DFT results

compound & space group & experiment & method & result \\
\hline
triclinic Nb₂O₅ & P1 & Nb2O5 (amorphous): band gap 3.4 eV & r²SCAN & r²SCAN energy gap without spin-orbit interaction 2.15 eV \\
rhombohedral Sn₃Sr & R3̄m & - & r²SCAN & Sr 4d contribution to N(EF) in states per eV per Sr atom 0.30; Sn 5s contribution to N(EF) in states per eV per Sn atom 0.055; Sn 5p contribution to N(EF) in states per eV per Sn atom 0.37 \\